Computed values

crystal & space group & functional & result \\
\hline
Na$_3$LaY$_2$Te$_6$ & C2/m, no. 12 & r2SCAN+rVV10 & mean Bader basin volume (Na) 10.2 Å³; mean Bader basin volume (La) 23.2 Å³; mean Bader basin volume (Y) 16.6 Å³; mean Bader basin volume (Te) 49.8 Å³ \\
V$_2$MnPd$_6$ & C2/m, no. 12 & DFT-r2SCAN & mean Bader basin volume (V) 10.5 Å³; mean Bader basin volume (Mn) 11.5 Å³; mean Bader basin volume (Pd) 16.6 Å³ \\